First-principles data

GW (G₀W₀@r2SCAN) run on orthorhombic Nb₂SrO₄ [Pmmn], start: r²SCAN finished: theoretical energy gap = 1.85 eV
HSE06 run on monoclinic UO₆Se [P2₁/c] finished: theoretical energy gap = 4.41 eV
HSE06 run on GdBS3 [Pna21] finished: theoretical energy gap = 3.31 eV
HSE06 run on orthorhombic MoZr₃Si₄O₁₆ [Pmm2] finished: theoretical energy gap = 2.05 eV
HSE06 run on tetragonal Al₂CuAsSe₂ [I-4m2] finished: theoretical energy gap = 1.83 eV
r2SCAN run on triclinic TcSc₂₂CdSe₂₄S₂₄ [P1] finished: theoretical energy gap = 0.68 eV
HSE06 run on cubic BiRbO₃ [Fd-3m] finished: theoretical energy gap = 0.84 eV
HSE06 run on Ag8PbMg25In6Te40 [P-4] finished: theoretical energy gap = 0.43 eV